Calculated properties

r2SCAN meta-GGA run on InAlSb2 (P3m1) finished: incompressibility = 49 GPa
r2SCAN+D3(BJ) run on PtHfS4 (P2/m), (100) biaxial strain, ε = -0.75% finished: orientationally averaged effective hole mass (harmonic average) = 0.656 mₑ, energy relative to the unstrained structure = 1.243 meV/atom, avg. in-plane stress (+ = tension) = -1.227 GPa